DFT results

PET-OMat-S (machine-learned potential) predicts that a Lu-for-La substitution (Lu_La) in In1 La1 Pd2 (P63/mmc, no. 194) (1 in 8) has a substitution energy of 0.07 eV.